Task: estimate the GGA-PBEsol result for Ba₂ZnPAs [P2₁/m].
Answer: ΔE_f -0.88 eV/atom